SrRh2Bi2 (space group P2_1/m) was studied in r2SCAN, where its resistivity times mean free path along worst axis equals 45.6 ×10⁻¹⁶ Ω m².
Within r2SCAN, Fe4CoSi (space group P4/mmm) is found to have a resistivity times mean free path along worst axis of 106 ×10⁻¹⁶ Ω m².
Within r2SCAN, W5Mo7 (space group C2/m) is found to have a resistivity times mean free path along worst axis of 8.54 ×10⁻¹⁶ Ω m².
Sc2CuAl9 (space group P4/mmm) was studied in r2SCAN, where its resistivity times mean free path along worst axis equals 23.8 ×10⁻¹⁶ Ω m².
La3ScGa2 (space group Ibam) was studied in r2SCAN, where its resistivity times mean free path along worst axis equals 39.4 ×10⁻¹⁶ Ω m² and its spin polarisation of current equals 61 %.
La3Pt2Zn4 (space group C2/m) was studied in r2SCAN, where its resistivity times mean free path along worst axis equals 18.7 ×10⁻¹⁶ Ω m².
Within r2SCAN, ordered Na2ZnGe0.5Si0.5 (space group Amm2) is found to have a resistivity times mean free path along worst axis of 594 ×10⁻¹⁶ Ω m².
Within r2SCAN, Ti4Ir5In (space group P4/mmm) is found to have a resistivity times mean free path along worst axis of 92.8 ×10⁻¹⁶ Ω m².
Y4AsSe3 (space group I4/mmm) was studied in r2SCAN, where its resistivity times mean free path along worst axis equals 26.9 ×10⁻¹⁶ Ω m².
Within r2SCAN, ScCuB (space group Cmcm) is found to have a resistivity times mean free path along worst axis of 54.7 ×10⁻¹⁶ Ω m².
La3Au4Ga2 (space group C2/m) was studied in r2SCAN, where its resistivity times mean free path along worst axis equals 18.5 ×10⁻¹⁶ Ω m².
Within r2SCAN, Y2MoMnSi2C (space group Cm) is found to have a resistivity times mean free path along worst axis of 74.1 ×10⁻¹⁶ Ω m².
Within r²SCAN+rVV10, La4SbP2Se (space group P2/m) is found to have a resistivity times mean free path along worst axis of 31.9 ×10⁻¹⁶ Ω m².
Within r2SCAN, Y4AsPSe2 (space group P2/m) is found to have a resistivity times mean free path along worst axis of 23.7 ×10⁻¹⁶ Ω m².
TiTaNi (space group Fmmm) was studied in r2SCAN, where its resistivity times mean free path along worst axis equals 12.8 ×10⁻¹⁶ Ω m² and its spin polarisation of current equals 2 %.
LaYMg (space group I4mm) was studied in r2SCAN, where its resistivity times mean free path along worst axis equals 35.2 ×10⁻¹⁶ Ω m² and its spin polarisation of current equals 1 %.